DFT results

Calculations on Ru3CoNi2 [Cm] with MACE-MPA-0 (machine-learned potential) (remark: without LO-TO splitting) yield an ω$_{max}$(Γ) of 208 1/cm.
With PET-MAD-S 1.6 (machine-learned potential), we obtain for Hf5TaRu6 [Immm] (remark: without LO-TO splitting) an ω$_{max}$(Γ) of 207 1/cm.